According to CCSD(T)//ωB97X-D3(BJ), Ni(C2H4)⁻ formation through loss of neutral CO in DEA to gaseous Ni(C2H4)(CO) (remark: not checked against measurements; some of this molecule's thresholds have a large triples correction) has a thermochemical reaction threshold ΔE(0 K) of 1.76 eV.
At the r2SCAN-D4//ωB97X-D3(BJ) level, the gas-phase dissociative electron attachment e⁻ + GeMe3(O2CH) → GeMe2(O2CH) + CH3⁻ (remark: not checked against measurements) shows a thermochemical reaction threshold ΔE(0 K) of 3.34 eV.